1. Cu5AgS4 (Cm, monoclinic): r2SCAN (remark: the magnetic order is undecided) largest atom-resolved magnetic moment 0.16 μB, μ0M 0.09 T, absolute spin polarisation at the Fermi level 21 %, energy advantage of parallel spin alignment over the best alternative arrangement 1.2 meV per magnetic atom
2. Bi2SrRbO6 (P4/mmm, tetragonal): r2SCAN magnetization M 0.0 μB per atom
3. Nb5B3C (Amm2, orthorhombic): r2SCAN magnetization M 0.0 μB per atom
4. AlMn4B4 (Immm, orthorhombic): r2SCAN mass density 5.85 g/cm3, E_hull (compound itself excluded from the hull) 35 meV per atom, E_coh per atom 4.98 eV atom⁻¹, electronic density of states at the Fermi level N(EF) 0.41 per eV per atom